First-principles data

The reaction HfCl4 → HfCl3* + Cl* at a full inhibitor layer of benzenethiol (bound by PhSH → C6H5S* + ½ H2; 1.9 per nm²), less one molecule per cell, on bare Ru(0001) surface (A = 1.57 nm², P = 10 Pa) was studied in transition-state theory on optB88-vdW//r2SCAN+rVV10 (remark: not checked against measurements; the product can fall back, so it assumes a further step that takes 1 s; with estimated vibrations), where its log10 of net reaction events per site per second at 150 °C, disregarding competing reactions equals -2.5, its log10 of net reaction events per site per second at 250 °C, disregarding competing reactions equals -1.9 and its log10 of net reaction events per site per second at 350 °C, disregarding competing reactions equals -1.5.
The reaction Ru(tmm)(CO)3 → C7H5O3Ru* + H* (by C-H scission; Ru(tmm)(CO)3 = tricarbonyl(trimethylenemethane)ruthenium) at a full inhibitor layer of aniline (bound by aniline → aniline*; 1.3 per nm²) on bare Ir(111) surface (A = 1.59 nm², P = 10 Pa) was studied in transition-state theory on r2SCAN+rVV10 (remark: not checked against measurements; other bonds change too; with estimated vibrations), where its log10 of net reaction events per site per second at 150 °C, disregarding competing reactions equals 4.2, its log10 of net reaction events per site per second at 250 °C, disregarding competing reactions equals 4.2 and its log10 of net reaction events per site per second at 350 °C, disregarding competing reactions equals 4.1.
Within transition-state theory on rev-vdW-DF2//r2SCAN+rVV10, the reaction HfCp(NMe2)3 → Hf(C5H5)(NMe2)2* + NMe2* (HfCp(NMe2)3 = (cyclopentadienyl)tris(dimethylamido)hafnium) on hydroxylated (0001) surface of wurtzite ZnO with 5.6 bridging OH groups per nm² (A = 1.08 nm², P = 10 Pa) (remark: this method missed its lab check on sticking probabilities; a lower, reacted state exists; includes a rearrangement of the surface; the adsorbed molecule has a nearly broken bond; the polar slab has an unscreened field; the product can fall back, so it assumes a further step that takes 1 s; the saddle may be that of another motion; with estimated vibrations) is found to have a log10 of net reaction events per site per second at 150 °C, disregarding competing reactions of 1.5, a log10 of net reaction events per site per second at 250 °C, disregarding competing reactions of -0.9, a log10 of net reaction events per site per second at 350 °C, disregarding competing reactions of -3.9 and a log10 of net reaction events per site per second at 450 °C, disregarding competing reactions of -6.0.
The reaction O-H* + MoCl5 → O-MoCl4* + HCl at a full inhibitor layer of (dimethylamino)dimethyl(octyl)silane (bound by SiMe2(nOct)(NMe2) + H* → SiC10H23* + C2H7N; 2.8 per nm²) on a-SiO₂ (4.1 OH/nm²) (A = 1.45 nm², P = 10 Pa) was studied in transition-state theory on HSE06-D3(BJ)//r2SCAN+rVV10 (remark: not checked against measurements; a higher saddle may lie on the way; an unconfirmed saddle; one patch of a glass that a learned potential made; the separated products may be too high; the slab has a lower form; with estimated vibrations), where its log10 of net reaction events per site per second at 250 °C, disregarding competing reactions equals -25.5, its log10 of net reaction events per site per second at 400 °C, disregarding competing reactions equals -19.9 and its log10 of net reaction events per site per second at 550 °C, disregarding competing reactions equals -16.4.
Within transition-state theory on ωB97M-V//r2SCAN+rVV10, the reaction [C6H5N]H* + Y(MeCp)3 → [C6H5N]Y(MeCp)2* + MeCpH (Y(MeCp)3 = tris(methylcyclopentadienyl)yttrium) at a full inhibitor layer of aniline (bound by aniline + OH* → C6H6N* + H2O; 4.2 per nm²), less one molecule per cell, on a-HfO₂ (6.7 OH/nm²) (A = 1.19 nm², P = 10 Pa) (remark: not checked against measurements; an unconfirmed saddle; one patch of a glass that a learned potential made; the separated products may be too high; with estimated vibrations) is found to have a log10 of net reaction events per site per second at 150 °C, disregarding competing reactions of -18.1, a log10 of net reaction events per site per second at 250 °C, disregarding competing reactions of -15.2 and a log10 of net reaction events per site per second at 350 °C, disregarding competing reactions of -13.3.
The reaction O-[C5H13O2Si]* + MoO2Cl2 → O-MoO2Cl* + [C5H13O2Si]Cl at a full inhibitor layer of trimethoxy(propyl)silane (bound by Si(nPr)(OMe)3 + H* → SiC5H13O2* + CH4O; 2.0 per nm²) on amorphous WO3 with 4.1 OH per nm² (a model of tungsten's native oxide) (1.46 nm² cell, gas at 10 Pa) was studied in transition-state theory on rev-vdW-DF2//r2SCAN+rVV10 (remark: not checked against measurements; an unconfirmed saddle; one patch of a glass that a learned potential made; the separated products may be too high; with estimated vibrations), where its log10 of net reaction events per site per second at 250 °C, disregarding competing reactions equals -12.6, its log10 of net reaction events per site per second at 400 °C, disregarding competing reactions equals -10.0 and its log10 of net reaction events per site per second at 550 °C, disregarding competing reactions equals -8.3.
Within transition-state theory on optB88-vdW//r2SCAN+rVV10, the reaction C8H18O3P* + H2 → OctPO3H2 + H* at a full inhibitor layer of octylphosphonic acid (bound by OctPO3H2 → PC8H18O3* + ½ H2; 5.0 per nm²) on bare TiN(100) (1.78 nm² cell, gas at 10 Pa) (remark: r2SCAN+rVV10 missed its lab check on layers' densities and losses; the saddle may be that of another motion) is found to have a log10 of net reaction events per site per second at 150 °C, disregarding competing reactions of -45.2, a log10 of net reaction events per site per second at 250 °C, disregarding competing reactions of -34.1, a log10 of net reaction events per site per second at 350 °C, disregarding competing reactions of -26.6 and a log10 of net reaction events per site per second at 450 °C, disregarding competing reactions of -21.2.
Within transition-state theory on rev-vdW-DF2//r2SCAN+rVV10, the reaction Si(NCO)4 → Si(NCO)3* + NCO* on bare Cu(111) surface (A = 0.88 nm², P = 10 Pa) (remark: this method missed its lab check on sticking probabilities; a higher saddle may lie on the way; an unconfirmed saddle; the product can fall back, so it assumes a further step that takes 1 s) is found to have a log10 of net reaction events per site per second at 150 °C, disregarding competing reactions of -9.7, a log10 of net reaction events per site per second at 250 °C, disregarding competing reactions of -10.3, a log10 of net reaction events per site per second at 350 °C, disregarding competing reactions of -11.0 and a log10 of net reaction events per site per second at 450 °C, disregarding competing reactions of -11.4.
The reaction [C6H6N]* + MoCl5 → Cl* + [C6H6N]MoCl4 at a full inhibitor layer of aniline (bound by aniline + OH* → C6H6N* + H2O; 3.8 per nm²) on disordered RuO2 layer on Ru(0001), with 3.8 OH per nm² (a model of ruthenium's native oxide) (1.57 nm² cell, gas at 10 Pa) was studied in transition-state theory on r2SCAN+rVV10 (remark: not checked against measurements; a structure isn't fully relaxed; from a constrained structure, not a true saddle; its electronic state is in doubt; one patch of a glass that a learned potential made; the adsorbed precursor is ionized, so this holds only at about one per cell; with estimated vibrations), where its log10 of net reaction events per site per second at 250 °C, disregarding competing reactions equals -2.8, its log10 of net reaction events per site per second at 400 °C, disregarding competing reactions equals -2.7 and its log10 of net reaction events per site per second at 550 °C, disregarding competing reactions equals -2.5.
Within transition-state theory on r2SCAN+rVV10, the reaction Ru(acac)3 → RuC15H21O6* (in which its C bonds to the surface's O; Ru(acac)3 = tris(acetylacetonato)ruthenium) on monoclinic ZrO₂(-111), hydroxylated (4.5 bridging OH per nm²) (A = 1.33 nm², P = 10 Pa) (remark: this method missed its lab check on sticking probabilities; a lower, reacted state exists; crowded by its periodic images; the product can fall back, so it assumes a further step that takes 1 s) is found to have a log10 of net reaction events per site per second at 150 °C, disregarding competing reactions of -1.2, a log10 of net reaction events per site per second at 250 °C, disregarding competing reactions of -4.5, a log10 of net reaction events per site per second at 350 °C, disregarding competing reactions of -6.7 and a log10 of net reaction events per site per second at 450 °C, disregarding competing reactions of -8.3.
The reaction Ru(tmm)(CO)3 → Ru(tmm)(CO)2* + CO (Ru(tmm)(CO)3 = tricarbonyl(trimethylenemethane)ruthenium) at a full inhibitor layer of aniline (bound by aniline → C6H6N* + H*; 2.7 per nm²) on clean, unfunctionalized surface of amorphous Al₂O₃ (A = 1.11 nm², P = 10 Pa) was studied in transition-state theory on HSE06-D3(BJ)//r2SCAN+rVV10 (remark: not checked against measurements; an unconfirmed saddle; one patch of a glass that a learned potential made; with estimated vibrations), where its log10 of net reaction events per site per second at 150 °C, disregarding competing reactions equals -20.5, its log10 of net reaction events per site per second at 250 °C, disregarding competing reactions equals -16.5 and its log10 of net reaction events per site per second at 350 °C, disregarding competing reactions equals -13.7.
Within transition-state theory on r2SCAN+rVV10, the reaction SiH3(NiPr2) → SiH3* + NiPr2* (SiH3(NiPr2) = (diisopropylamino)silane) at a full inhibitor layer of butanethiol (bound by BuSH → C4H9S* + ½ H2; 6.1 per nm²) on bare W(110) (1.48 nm² cell, gas at 10 Pa) (remark: not checked against measurements; from a constrained structure, not a true saddle; the final products' energy is unknown; the inhibitors move aside, over an unknown barrier; with estimated vibrations) is found to have a log10 of net reaction events per site per second at 150 °C, disregarding competing reactions of -78.8, a log10 of net reaction events per site per second at 250 °C, disregarding competing reactions of -64.1 and a log10 of net reaction events per site per second at 350 °C, disregarding competing reactions of -54.0.
Within transition-state theory on optB88-vdW//r2SCAN+rVV10, the reaction Si-H* + Hf(NMe2)4 → Si-NMe2* + HfH(NMe2)3 (Hf(NMe2)4 = tetrakis(dimethylamido)hafnium) on (2×1)-reconstructed Si₀.₅Ge₀.₅(100) with each dimer atom capped by one H (A = 1.22 nm², P = 10 Pa) (remark: r2SCAN+rVV10 missed its lab check on sticking probabilities; an approximate top, which may be no true saddle; one random arrangement of the alloy; with estimated vibrations) is found to have a log10 of net reaction events per site per second at 150 °C, disregarding competing reactions of -3.0, a log10 of net reaction events per site per second at 250 °C, disregarding competing reactions of -3.2, a log10 of net reaction events per site per second at 350 °C, disregarding competing reactions of -3.3 and a log10 of net reaction events per site per second at 450 °C, disregarding competing reactions of -3.3.
Within transition-state theory on HSE06-D3(BJ)//r2SCAN+rVV10, the reaction RuO(μ-O)2* + H2 → RuH(OH)(μ-O)2* on Si(100)-(2×1), with one H on each dimer atom, carrying the product of RuO4 → RuO3* + O* (with further changes of bonds, opening one of the surface's Si-Si bonds, with one of its O inserted into a bond of the surface) (A = 1.18 nm², P = 10 Pa) (remark: not checked against measurements; its electronic state is in doubt; other bonds change too; the precursor's own reaction is doubtful; the product can fall back, so it assumes a further step that takes 1 s; the reference surface relaxed to a lower form; the surface rearranged as it relaxed) is found to have a log10 of net reaction events per site per second at 150 °C, disregarding competing reactions of -0.6, a log10 of net reaction events per site per second at 250 °C, disregarding competing reactions of 2.0, a log10 of net reaction events per site per second at 350 °C, disregarding competing reactions of 1.8 and a log10 of net reaction events per site per second at 450 °C, disregarding competing reactions of 0.2.
Within transition-state theory on optB88-vdW//r2SCAN+rVV10, the reaction [C2H3O2]* + Hf(NMe2)4 → NMe2* + [C2H3O2]Hf(NMe2)3* (Hf(NMe2)4 = tetrakis(dimethylamido)hafnium) at a full inhibitor layer of acetic acid (bound by AcOH → C2H3O2* + H*; 3.2 per nm²), less one molecule per cell, on clean (001) surface of C54-type TiSi₂ (A = 1.57 nm², P = 10 Pa) (remark: not checked against measurements; an unconfirmed saddle; the product can fall back, so it assumes a further step that takes 1 s; the slab has a lower form; with estimated vibrations) is found to have a log10 of net reaction events per site per second at 150 °C, disregarding competing reactions of -10.6 and a log10 of net reaction events per site per second at 250 °C, disregarding competing reactions of -8.3.
The reaction Ru(C5H5)(CO)2* + H2 → RuH(CO)2* + CpH on amorphous TiO2 with 4.1 OH per nm², carrying the product of O-H* + RuCpEt(CO)2 → O-Ru(C5H5)(CO)2* + C2H6 (1.46 nm² cell, gas at 10 Pa) was studied in transition-state theory on ωB97M-V//r2SCAN+rVV10 (remark: not checked against measurements; one patch of a glass that a learned potential made; with estimated vibrations), where its log10 of net reaction events per site per second at 150 °C, disregarding competing reactions equals -28.7, its log10 of net reaction events per site per second at 250 °C, disregarding competing reactions equals -22.5, its log10 of net reaction events per site per second at 350 °C, disregarding competing reactions equals -18.3 and its log10 of net reaction events per site per second at 450 °C, disregarding competing reactions equals -15.3.